## low quartz (silica), Cuᵢ-Ge_Si pair, charge state +1
DFT (r2SCAN) results
q_Bader(Si) averaged over 2 atoms 4.0 Å from the defect center: 3.25 e

## acid hydrolysis of the Si-O bond of Si(CF₃)(OH)₂-OSiH₃ by H₃O⁺ in water (cluster model of a low-k film or silane monolayer), with 3 extra explicit water molecules and 1 M etchant, via an associative route other than the lowest route identified
LC-ωPBE-D3(BJ)/SMD//B3LYP-D4 results
remark: this method missed its lab check; probably too high, as the hydronium must stay beside the bond
Gibbs free energy barrier at 25 °C (largest rise from the reactants or any preceding minimum): 87.6 kJ/mol

## reaction SiHCl₃* → SiHCl₂* + Cl* on Si-terminated TaSi₂(101̄2) precovered with 7.9 CH₃O per nm², slab cell with a surface area of 1.53 nm²
harmonic transition-state theory on optB88-vdW//rev-vdW-DF2 results
remark: the same calculation in rev-vdW-DF2 missed its lab check on clean surfaces' barriers; the layer has a lower arrangement that the search missed; the surface itself rearranges; counts from the reactant's rearranged layer; the top may be too high, as its layer is in a higher form than the reactant's; the search may have missed a lower arrangement of the layer; may include a further rebuilding of the surface; the barrier may be too low, as DFT didn't follow the whole path
log10 γ (reaction probability per gas-phase collision with the surface, no blocking by the layer, 300 °C): -4.5

## bare GaN(10-10), ordered monolayer of the phosphonic acid C8H19O3P (R-PO(OH)2 → RPO3H* + H*, R = octyl, H* on a surface anion), 2.43 molecules per nm², 2 per cell
rev-vdW-DF2 results
remark: not checked against measurements; protons moved, so the layer isn't quite the equation's product
energy change per molecule on reaction of the gas with the uncoated surface (negative if energy is released): -5.60 eV
reaction energy per unit area relative to the uncoated surface and gas-phase molecules (negative = favorable): -13.6 eV/nm²